{"compound": "(110) facet of ZnF2", "system": "reaction Zn* + 2 F* + 2 CH3COOH(g) → Zn vacancy + Zn(CH3COO)2(g) + 2 HF(g) at a top Zn atom (originally bonded to 5 F), lateral cell area of 1.65 nm²", "method": "RPBE//r2SCAN+rVV10", "remark": "r2SCAN+rVV10 missed its lab check on which materials etch", "net reaction energy per atom removed [eV]": 1.63}
{"compound": "gaseous InBr3(PMe3)", "system": "name: tribromo(trimethylphosphine)indium", "method": "G0W0@ωB97X-D3(BJ)//ωB97X-D3(BJ)", "remark": "not checked against measurements", "IE of occupied level 14, numbered from the top with degenerate levels merged [eV]": 23.8, "IE of occupied level 15, numbered from the top with degenerate levels merged [eV]": 24.7, "IE of occupied level 16, numbered from the top with degenerate levels merged [eV]": 24.9, "IE of occupied level 17, numbered from the top with degenerate levels merged [eV]": 25.7}
{"compound": "CH3CHOH adsorbate on Ru(0001) predosed with 1.3 cod per square nanometre", "system": "1.59 nm² cell, cod: 1,5-cyclooctadiene", "method": "RPBE//rev-vdW-DF2", "remark": "the same calculation in rev-vdW-DF2 missed its lab check on clean surfaces", "formation energy relative to CH4(g), H2O(g) and H2(g) [eV]": 2.72}
{"compound": "MgZn7Se8", "space_group": "F-43m", "system": "interstitial As, an ordered alloy", "method": "r2SCAN with HSE06 band edges", "remark": "a lower state may be missing; such peaks were too low in GaN", "vertical emission energy for radiative hole capture by the 0 state [eV]": 0.58}
{"compound": "ZrO2", "space_group": "P42/nmc", "system": "cleavage on the (100) plane, tetragonal structure, cut between atomic planes 1.80 Å apart, with Zr and O outermost on both sides", "method": "r2SCAN+rVV10 on r2SCAN geometries", "remark": "not checked against measurements", "ideal work of separation W_sep to create two unrelaxed surfaces [J/m2]": 5.08, "σ_max of the rigid traction–separation curve (estimated at the r²SCAN peak position) [GPa]": 34.7}
{"compound": "In-Ga-Zn oxide (amorphous, 4:2:3 metal atomic ratio)", "system": "O atom (of those within 4 Å) whose 1s level changes most at an O vacancy (charge 0)", "method": "r2SCAN with a full core hole", "remark": "such values missed their lab check; a learned potential made the glass; some sites may ionize in a larger cell; some sites include a lasting rearrangement of the glass", "site-averaged O K-edge XANES onset energy (4 sites with 1 In, 1 Ga, and 1 Zn nearest neighbors, 0.25 Mb cross-section criterion, 1 eV broadening, energy scale aligned with the measured ZnO peak) [eV]": 531.59, "O K-edge XAS centroid (528–548 eV, 1 eV broadening, calibrated to the measured ZnO peak, averaged over 23 sites) [eV]": 538.49, "spectral centre of mass of the O K-edge absorption (528 to 548 eV, 1 eV smearing, calibrated using the measured peak of ZnO, minimum among 23 sites) [eV]": 538.00, "O K-edge absorption centroid (528–548 eV, 1 eV broadening, calibrated to the measured ZnO peak, maximum over 23 sites) [eV]": 538.97, "1σ spread of the O K-edge absorption centroid over 23 sites [eV]": 0.25, "centre of gravity of the oxygen K-edge absorption spectrum over 528–548 eV, with 1 eV broadening and calibration to the measured peak of ZnO, averaged across the 3 sites with 2 In, 1 Ga and 1 Zn as bonded neighbours [eV]": 538.58}
{"compound": "α-cristobalite SiO2(101) surface with 4.9 single silanol groups/nm²", "system": "reaction Y-O-H* + InMe3 → Y-O-InMe2* + CH4 (next cycle's ligand exchange; following O-H* + YCp3 → O-Y(C5H5)2* + CpH and then O-Y(C5H5)2* + H2O → O-Y(C5H5)(OH)* + CpH and then O-Y(C5H5)(OH)* + H2O → O-Y(OH)2* + CpH; the grafted Y is bonded to three O and one OH of the surface), periodic cell with a 1.63 nm² cross section", "method": "HSE06-D3(BJ)//r2SCAN+rVV10 with a ωB97M-V cluster correction", "remark": "not checked against measurements; a surface group had already gained or lost an atom, unlike in the equation; the reference surface relaxed to a lower form; the starting fragment isn't quite the equation's", "reactant Ead (negative for exothermic adsorption) [eV]": -1.31, "overall reaction energy ΔE (isolated reactants → isolated products) [eV]": -1.00, "relative energy of the adsorbed product state before desorption (separated reactants = 0) [eV]": -1.13, "gaseous product desorption energy [eV]": 0.12}
{"compound": "clean TiN(100) surface", "system": "one impact of a neutral 25 eV Cl atom, normal impact, 0.1 Å off the highest Ti site, straight-line path 0.10 Å from an Ti 0.2 Å beneath the top and 0.10 Å from an N 2.2 Å beneath the top, slab temperature 0 K, depth zero at the host's top atom, positive beneath and negative above it", "method": "r2SCAN molecular dynamics", "remark": "one trajectory, not a mean", "depth of the impinging particle after 0.7 fs of simulation time [angstrom]": -3.36, "depth of the impinging particle after 5.8 fs of simulation time [angstrom]": -2.73, "depth of the impinging particle after 10.9 fs of simulation time [angstrom]": -2.10, "depth of the impinging particle after 16.2 fs of simulation time [angstrom]": -1.48, "depth of the impinging particle after 20.3 fs of simulation time [angstrom]": -1.16, "depth of the impinging particle after 31.9 fs of simulation time [angstrom]": -1.44}